Calculated properties

## Co₇Hf₄Ge₆ (Im3̄m), vanadium at the Co position (6-fold site), 1 in every 14 substituted
PBEsol results
energy of substitution: 0.40 eV

## (100)-oriented AlZn₂CaSi surface (Imm2), thickness t = 12.0 Å
r²SCAN results
γ_surf: 1.06 J/m^2

## bromellite (beryllia), P at the O position (P_O), dopant: P, 4.17%
r²SCAN results
total spin magnetic moment of the cell: 1 Bohr magnetons
maximum atom-resolved spin moment: 0.296 Bohr magnetons

## YHf4Ru5 (P4/mmm)
HSE03 results
N(E) within ~0.2 eV of E_F: 0.191 states/eV per atom

## La2ZnPtO6 (R-3), (11-20) surface, 11.4 Å film
HISS+SOC results
conduction band minimum below the vacuum level: 4.00 eV

## NaAgF6 (R-3), Mg substituting for Na, 1 in 4
PBEsol results
total spin magnetic moment of the cell: 1 Bohr magnetons
maximum atom-resolved spin moment: 0.129 Bohr magnetons

## (100)-oriented AuCsTe₂Se surface (C2/c), thickness t = 9.7 Å
PBEsol results
conduction band minimum below the vacuum level: 4.07 eV

## iridium monoboride, thin (100)-oriented layer, ca. 8 Å thick
HSE06 results
electron work function: 5.20 eV